Calculated properties

amorphous phase of InGaZnO₄ (3 K/ps quench), O atom (neighbours Ga at 1.82 Å (which has 4 O), Zn at 2.03 Å (4 O), In at 2.10 Å (6 O)), defect-free, melt-quenched sample 5 by r²SCAN ΔSCF (remark: not checked against measurements; a learned potential made the glass) → O 1s core-level binding energy shift relative to the O average in the defect-free film -0.04 eV
SiO₂(101) (α-cristobalite, single SiOH: 4.9 nm⁻²), O atom (in C2H6AlO; bonded to H and Al; accepting an H bond from O) of the adsorbed product of the step O-AlEt2* + H2O → O-AlEt(OH)* + C2H6 (earlier: AlEt3 monomer binds at O-H and loses Et as C2H6), θ = 0.61 nm⁻² by PBEsol ΔSCF on r²SCAN+rVV10 geometries (remark: not checked against measurements; the product may have lower forms) → EB(O 1s) − EB(O 1s of O bonded to 2 H in gas-phase H₂O) -2.21 eV
fluorinated monoclinic HfO2(-111), with 18.3 F per nm², O atom (bonded to C, and to Hf of the surface) of intact adsorbed Mo(CO)6, coverage 0.76 per nm² by PBEsol ΔSCF on r²SCAN+rVV10 geometries (remark: not checked against measurements; the surface is metastable, as it has a lower form; a bond of the surface opens) → core-level O 1s binding-energy shift (relative to O bonded to C in gaseous hexacarbonylmolybdenum) -0.10 eV